Simulation summary

* amorphous phase of In-Ga-Zn-O with 1:1:2 cation stoichiometry, O atom (bonded to 4 Zn; 3.65 Å from the defect) at an O vacancy (charge +2; the missing O was bonded to 4 Zn; nearest metals Zn at 1.9 Å, Zn at 2.2 Å, Zn at 2.4 Å, Zn at 2.7 Å and Zn at 2.9 Å): LAK on r2SCAN geometries (remark: such values missed their lab check; a learned potential made the glass) ¹⁷O NMR quadrupolar coupling parameter C_Q 2.57 MHz
* amorphous In-Zn oxide (In:Zn = 2:1), O atom (bonded to 3 In and 1 Zn; 2.79 Å from the defect) at an O vacancy with one H 2.7 Å away (charge -1; as H on metal; the missing O was bonded to 3 In and 1 Zn; the metals nearest to the vacant site are In at 1.5 Å, In at 2.1 Å, Zn at 2.2 Å, In at 2.4 Å and In at 3.7 Å): LAK on r2SCAN geometries (remark: such values missed their lab check; a learned potential made the glass; it may ionize in a larger cell; metals trap two of the electrons, and in HSE06 such forms are almost never as stable as charge +1) ¹⁷O NMR quadrupolar coupling parameter C_Q -1.95 MHz
* indium zinc oxide (amorphous, 1 In per 2 Zn), O atom (bonded to 1 In and 3 Zn; 3.13 Å from the defect) at an O vacancy holding one H (charge +1; as H on metal; the missing O was bonded to 2 In and 2 Zn; nearest metals Zn at 1.9 Å, In at 2.3 Å, Zn at 2.6 Å, In at 2.7 Å and Zn at 3.1 Å): DFT (r2SCAN) (remark: such values missed their lab check; a learned potential made the glass) ¹⁷O NMR quadrupolar coupling parameter C_Q -3.15 MHz, EFG tensor asymmetry 0.87
* amorphous phase of In-Ga-Zn-O with 1:2:1 cation stoichiometry, O atom (bonded to 1 In, 1 Ga and 1 Zn; 3.58 Å from the defect) at interstitial H (charge -1; as a hydroxyl; nearest metals Zn at 2.3 Å, Ga at 2.6 Å, In at 2.7 Å, In at 2.7 Å and In at 2.8 Å): DFT (r2SCAN) (remark: such values missed their lab check; a learned potential made the glass; metals trap two of the electrons, and in HSE06 such forms are almost never as stable as charge +1; includes a lasting rearrangement of the glass) ¹⁷O NMR quadrupolar coupling parameter C_Q 2.65 MHz, EFG tensor asymmetry 0.35
* amorphous phase of In-Ga-Zn-O with 1:4:1 cation stoichiometry, O atom (bonded to 1 In and 2 Ga at 1.85 to 2.13 Å), pristine structure from quench run 3: HSE06 on r2SCAN geometries (remark: such values missed their lab check; a learned potential made the glass) ¹⁷O NMR quadrupolar coupling parameter C_Q 5.13 MHz
* amorphous phase of In-Ga-Zn-O with 3:2:1 cation stoichiometry, O atom (bonded to 2 In and 2 Zn at 1.93 to 2.29 Å) (the lower in coupling of 2 such), pristine structure from quench run 7: DFT (r2SCAN) (remark: such values missed their lab check; a learned potential made the glass; the sign means little, as η is near 1) ¹⁷O NMR quadrupolar coupling parameter C_Q -2.45 MHz, EFG tensor asymmetry 0.94
* amorphous phase of In-Ga-Zn-O with 4:1:1 cation stoichiometry, O atom (bonded to 4 In; 2.88 Å from the defect) at an O vacancy (charge +2; the missing O was bonded to 4 In; nearest metals In at 2.0 Å, In at 2.6 Å, In at 2.6 Å, In at 2.7 Å and In at 3.6 Å): HSE06 on r2SCAN geometries (remark: such values missed their lab check; a learned potential made the glass; includes a lasting rearrangement of the glass) ¹⁷O NMR quadrupolar coupling parameter C_Q -4.20 MHz
* indium zinc oxide (amorphous, 5 In per 1 Zn), O atom (neighbours Zn at 1.92 Å (which has 4 O), In at 2.05 Å (5 O), In at 2.12 Å (5 O); 2.47 Å from the defect) at an O vacancy (charge +2; the missing O was bonded to 3 In; nearest metals In at 2.2 Å, In at 2.4 Å, In at 2.7 Å, Zn at 2.9 Å and In at 3.4 Å): DFT (r2SCAN) (remark: such values missed their lab check; a learned potential made the glass; the sign means little, as η is near 1) ¹⁷O NMR quadrupolar coupling parameter C_Q 2.77 MHz, EFG tensor asymmetry 0.89
* amorphous In-Ga-Zn oxide (In:Ga:Zn = 2:3:1), O atom (neighbours Ga at 1.80 Å (which has 4 O), Ga at 1.92 Å (4 O), In at 2.21 Å (6 O); 3.4 Å from the defect) at an O vacancy holding one H (charge +1; as H on metal; the missing O was bonded to 1 In and 2 Ga; nearest metals Ga at 1.6 Å, In at 2.5 Å, Ga at 2.8 Å, Ga at 2.8 Å and In at 3.2 Å): HSE06 on r2SCAN geometries (remark: such values missed their lab check; a learned potential made the glass; includes a lasting rearrangement of the glass; the sign means little, as η is near 1) ¹⁷O NMR quadrupolar coupling parameter C_Q 6.10 MHz, EFG tensor asymmetry 0.96
* indium gallium oxide (amorphous, 3 In per 1 Ga), O atom (bonded to 4 In at 2.15 to 2.36 Å), pristine structure from quench run 7: HSE06 on r2SCAN geometries (remark: such values missed their lab check; a learned potential made the glass) ¹⁷O NMR quadrupolar coupling parameter C_Q 2.41 MHz
* amorphous In-Ga oxide (In:Ga = 1:2), O atom (bonded to 2 In and 2 Ga; 2.79 Å from the defect) at interstitial H (charge +1; as a hydroxyl; nearest metals Ga at 2.3 Å, Ga at 2.5 Å, Ga at 2.6 Å, In at 2.8 Å and In at 2.9 Å): LAK on r2SCAN geometries (remark: such values missed their lab check; a learned potential made the glass) ¹⁷O NMR quadrupolar coupling parameter C_Q -3.02 MHz
* amorphous phase of In-Ga-Zn-O with 1:1:4 cation stoichiometry, O atom (bonded to 1 In, 1 Ga and 2 Zn; 2.98 Å from the defect) at an O vacancy holding one H (charge +1; as H on metal; the missing O was bonded to 2 Ga and 2 Zn; nearest metals Ga at 1.8 Å, Ga at 1.9 Å, Zn at 2.5 Å, Zn at 2.7 Å and Zn at 3.3 Å): LAK on r2SCAN geometries (remark: such values missed their lab check; a learned potential made the glass; includes a lasting rearrangement of the glass) ¹⁷O NMR quadrupolar coupling parameter C_Q 3.25 MHz
* indium gallium oxide (amorphous, 2 In per 1 Ga), O atom (bonded to 3 Ga; 2.95 Å from the defect) at an O vacancy holding two H (charge 0; as two H on metals; the missing O was bonded to 2 In and 2 Ga; nearest metals Ga at 2.0 Å, Ga at 2.0 Å, In at 2.6 Å, In at 2.6 Å and Ga at 3.5 Å): LAK on r2SCAN geometries (remark: such values missed their lab check; a learned potential made the glass) ¹⁷O NMR quadrupolar coupling parameter C_Q 6.78 MHz
* amorphous InGaZnO4 of low density (5.53 g/cm³), O atom (bonded to 2 In and 2 Zn; 3.96 Å from the defect) at two interstitial H from a split H2 (charge 0; as one H on metal and a hydroxyl; the metals nearest to either H are Zn at 1.6 Å, Ga at 2.4 Å, Zn at 2.5 Å, Ga at 2.6 Å and Zn at 2.7 Å): DFT (r2SCAN) (remark: such values missed their lab check; a learned potential made the glass) ¹⁷O NMR quadrupolar coupling parameter C_Q 1.59 MHz, EFG tensor asymmetry 0.77
* amorphous phase of In-Ga-Zn-O with 1:3:6 cation stoichiometry, O atom (bonded to 1 In, 1 Ga and 2 Zn at 1.96 to 2.13 Å), pristine structure from quench run 5: DFT (r2SCAN) (remark: such values missed their lab check; a learned potential made the glass) ¹⁷O NMR quadrupolar coupling parameter C_Q 2.19 MHz, EFG tensor asymmetry 0.60
* indium gallium oxide (amorphous, 1 In per 1 Ga), O atom (bonded to 2 In and 1 Ga; 2.29 Å from the defect) at an O vacancy holding two H (charge 0; as two H on metals; the missing O was bonded to 3 In and 1 Ga; nearest metals In at 1.9 Å, In at 2.1 Å, Ga at 2.4 Å, In at 2.5 Å and In at 3.9 Å): LAK on r2SCAN geometries (remark: such values missed their lab check; a learned potential made the glass) ¹⁷O NMR quadrupolar coupling parameter C_Q 5.71 MHz
* amorphous In2O3, O atom (bonded to 3 In at 2.07 to 2.23 Å) (the lower in coupling of 2 such), pristine structure from quench run 6: HSE06 on r2SCAN geometries (remark: such values missed their lab check; a learned potential made the glass) ¹⁷O NMR quadrupolar coupling parameter C_Q 4.68 MHz
* amorphous In-Ga-Zn oxide (In:Ga:Zn = 2:1:2), O atom (bonded to 2 In, 1 Ga and 1 Zn; 3.07 Å from the defect) at interstitial H (charge -1; as a hydroxyl; nearest metals In at 2.7 Å, Zn at 2.7 Å, Zn at 2.7 Å, Ga at 2.9 Å and Zn at 3.0 Å): DFT (r2SCAN) (remark: such values missed their lab check; a learned potential made the glass; metals trap two of the electrons, and in HSE06 such forms are almost never as stable as charge +1; includes a lasting rearrangement of the glass; the sign means little, as η is near 1) ¹⁷O NMR quadrupolar coupling parameter C_Q -3.35 MHz, EFG tensor asymmetry 0.94
* amorphous Ga-Zn oxide (Ga:Zn = 5:1), O atom (bonded to 2 Ga and 1 Zn; 3.23 Å from the defect) at an O vacancy (charge +2; the missing O was bonded to 3 Ga; nearest metals Ga at 1.9 Å, Ga at 2.8 Å, Ga at 2.9 Å, Ga at 3.1 Å and Ga at 3.6 Å): LAK on r2SCAN geometries (remark: such values missed their lab check; a learned potential made the glass; includes a lasting rearrangement of the glass) ¹⁷O NMR quadrupolar coupling parameter C_Q 5.89 MHz
* gallium zinc oxide (amorphous, 1 Ga per 1 Zn), O atom (bonded to 2 Ga and 1 Zn at 1.83 to 2.05 Å), pristine structure from quench run 3: HSE06 on r2SCAN geometries (remark: such values missed their lab check; a learned potential made the glass) ¹⁷O NMR quadrupolar coupling parameter C_Q 5.23 MHz
* amorphous In-Ga-Zn oxide (In:Ga:Zn = 3:1:1), O atom (bonded to 3 In and 1 Zn; 3.71 Å from the defect) at an O vacancy (charge +2; the missing O was bonded to 4 In; nearest metals In at 2.2 Å, In at 2.5 Å, In at 2.6 Å, In at 2.7 Å and In at 3.1 Å): LAK on r2SCAN geometries (remark: such values missed their lab check; a learned potential made the glass) ¹⁷O NMR quadrupolar coupling parameter C_Q -2.15 MHz
* amorphous In-Zn oxide (In:Zn = 1:5), O atom (bonded to 1 In and 3 Zn; 1.66 Å from the defect) at interstitial H (charge -1; as a hydroxyl; nearest metals Zn at 2.4 Å, Zn at 2.4 Å, Zn at 2.7 Å, Zn at 2.7 Å and Zn at 3.0 Å): LAK on r2SCAN geometries (remark: such values missed their lab check; a learned potential made the glass; it may ionize in a larger cell; metals trap two of the electrons, and in HSE06 such forms are almost never as stable as charge +1; includes a lasting rearrangement of the glass) ¹⁷O NMR quadrupolar coupling parameter C_Q 1.88 MHz
* amorphous phase of In-Ga-Zn-O with 2:1:1 cation stoichiometry, O atom (bonded to 1 In, 2 Ga and 1 Zn; 3.57 Å from the defect) at interstitial H (charge +1; as a hydroxyl; nearest metals Ga at 2.4 Å, Ga at 2.6 Å, Ga at 2.8 Å, In at 3.1 Å and Zn at 3.1 Å): DFT (r2SCAN) (remark: such values missed their lab check; a learned potential made the glass) ¹⁷O NMR quadrupolar coupling parameter C_Q 4.33 MHz, EFG tensor asymmetry 0.66
* amorphous phase of In-Ga-Zn-O with 5:1:6 cation stoichiometry, O atom (of a hydroxyl; neighbours Zn at 2.11 Å (which has 5 O), In at 2.15 Å (5 O); H at 0.968 Å; 0.97 Å from the defect) at interstitial H (charge -1; as a hydroxyl; nearest metals In at 2.7 Å, Zn at 2.7 Å, Ga at 2.8 Å, Zn at 2.8 Å and Zn at 3.3 Å): DFT (r2SCAN) (remark: such values missed their lab check; a learned potential made the glass; it may ionize in a larger cell; metals trap two of the electrons, and in HSE06 such forms are almost never as stable as charge +1) ¹⁷O NMR quadrupolar coupling parameter C_Q -6.43 MHz, EFG tensor asymmetry 0.40
* amorphous phase of In-Ga-Zn-O with 3:1:2 cation stoichiometry, O atom (bonded to 2 In and 2 Zn; 2.97 Å from the defect) at an O vacancy holding one H (charge -1; as H on metal; the missing O was bonded to 3 In and 1 Ga; nearest metals In at 2.0 Å, Ga at 2.1 Å, In at 2.2 Å, In at 2.2 Å and Zn at 3.3 Å): LAK on r2SCAN geometries (remark: such values missed their lab check; a learned potential made the glass; it may ionize in a larger cell; metals trap two of the electrons, and in HSE06 such forms are almost never as stable as charge +1) ¹⁷O NMR quadrupolar coupling parameter C_Q 2.23 MHz
* gallium zinc oxide (amorphous, 1 Ga per 5 Zn), O atom (bonded to 1 Ga and 3 Zn at 1.90 to 2.03 Å), pristine structure from quench run 6: DFT (r2SCAN) (remark: such values missed their lab check; a learned potential made the glass) ¹⁷O NMR quadrupolar coupling parameter C_Q 1.84 MHz, EFG tensor asymmetry 0.87
* indium gallium oxide (amorphous, 1 In per 5 Ga), O atom (bonded to 2 In and 1 Ga at 1.84 to 2.18 Å), pristine structure from quench run 4: HSE06 on r2SCAN geometries (remark: such values missed their lab check; a learned potential made the glass) ¹⁷O NMR quadrupolar coupling parameter C_Q 6.01 MHz
* indium zinc oxide (amorphous, 1 In per 1 Zn), O atom (bonded to 3 In and 1 Zn; 3.12 Å from the defect) at interstitial H (charge +1; as a hydroxyl; nearest metals Zn at 2.2 Å, In at 2.6 Å, In at 2.7 Å, In at 2.7 Å and In at 2.9 Å): DFT (r2SCAN) (remark: such values missed their lab check; a learned potential made the glass) ¹⁷O NMR quadrupolar coupling parameter C_Q -1.77 MHz, EFG tensor asymmetry 0.79
* amorphous phase of In-Ga-Zn-O with 2:1:3 cation stoichiometry, O atom (bonded to 2 In and 1 Zn at 1.89 to 2.10 Å), pristine structure from quench run 7: HSE06 on r2SCAN geometries (remark: such values missed their lab check; a learned potential made the glass) ¹⁷O NMR quadrupolar coupling parameter C_Q 4.84 MHz
* amorphous Ga2O3, O atom (bonded to 3 Ga at 1.84 to 2.13 Å) (the higher in coupling of 2 such), pristine structure from quench run 7: HSE06 on r2SCAN geometries (remark: such values missed their lab check; a learned potential made the glass) ¹⁷O NMR quadrupolar coupling parameter C_Q 5.29 MHz
* amorphous Ga-Zn oxide (Ga:Zn = 1:2), O atom (bonded to 1 Ga and 3 Zn at 1.88 to 2.09 Å), defect-free, quenched sample 6: DFT (r2SCAN) (remark: such values missed their lab check; a learned potential made the glass) ¹⁷O NMR quadrupolar coupling parameter C_Q 1.59 MHz, EFG tensor asymmetry 0.70
* gallium zinc oxide (amorphous, 2 Ga per 1 Zn), O atom (bonded to 1 Ga and 2 Zn; 3.25 Å from the defect) at interstitial H (charge -1; as H on metal; nearest metals Ga at 1.6 Å, Zn at 2.1 Å, Zn at 2.8 Å, Ga at 2.9 Å and Zn at 3.5 Å): LAK on r2SCAN geometries (remark: such values missed their lab check; a learned potential made the glass; usually not the lowest form at this charge; includes a lasting rearrangement of the glass) ¹⁷O NMR quadrupolar coupling parameter C_Q 5.34 MHz